Calculated properties

formula & space group & system & method & result \\
\hline
SrGeF$_{6}$(110) & Fm$\bar{3}$m & thickness t = 14.9 Å & DFT-HSE06 & calculated minimum direct energy gap 6.987 eV \\
Ba$_{4}$BiI$_{5}$ & Immm & - & DFT-HSE06 & calculated minimum direct energy gap 1.864 eV \\
BeH2 & I-42d & (110) surface, 11.1 Å film & DFT-PBEsol & calculated minimum direct energy gap 3.752 eV \\
In3P2As & Cc & (010) surface, 18.9 Å film & DFT-r2SCAN & calculated minimum direct energy gap 1.088 eV \\
MgCu$_{2}$Se$_{2}$ & - & (11$\bar{2}$0)-oriented film, slab thickness of about 8 Å, indexed in the ordered cell, Se atoms nearest the surface replaced with S & mBEEF & calculated minimum direct energy gap 1.383 eV \\
PbSnSe$_{2}$(11$\bar{2}$0) & R$\bar{3}$m & thickness t = 4.3 Å & optB88-vdW & calculated minimum direct energy gap 1.305 eV \\
P$_{2}$S$_{3}$ & Pmn2$_{1}$ & two-dimensional crystal, 1-layer slab & HSE06+D3 & calculated minimum direct energy gap 3.723 eV \\
TiP2O6F2 & P-3m1 & - & HSE06+D3 & calculated minimum direct energy gap 4.128 eV; hole effective mass (harmonic mean over directions) 1.834 mₑ \\